Simulation summary

Task: estimate the DFT-PBEsol result for wurtzite zinc(II) oxide (+2.25% [0001] uniaxial strain, lateral dimensions fixed).
Answer: lowest ω_opt(Γ) (< 0 if imaginary) 89.58 cm⁻¹

Q: What does DFT-PBEsol give for Be4Te3Se [P-43m]?
A: The ω_max(Γ) of the simulation cell is 563.4 cm⁻¹ and the enthalpy of mixing ΔH_mix from the F-43m end members BeTe and BeSe is 25.41 meV/atom.

Q: What does DFT-PBEsol give for TaTiC [P3m1] (lattice parameters set to TaVC values)?
A: The in-plane ρλ product is 7.614 10⁻¹⁶ Ω m² and the ρ × λ parallel to the c axis is 8.982 10⁻¹⁶ Ω m².

Q: What does EAM (force field) give for CuNiAl3 [P3m1]?
A: The C44 is 18.28 GPa, the polycrystalline Poisson's ratio ν (Hill average) is 0.441, the longitudinal sound velocity vl (polycrystalline) is 4.895 km/s, the transverse acoustic velocity vT in polycrystalline form is 1.589 km/s and the Debye temperature (elastic) is 214.4 K.